Calculated properties

Compound  Symmetry  Method  Average volume per atom [Å^3/atom]
Bi₃RuFe₂O₉  #12  r2SCAN  12.7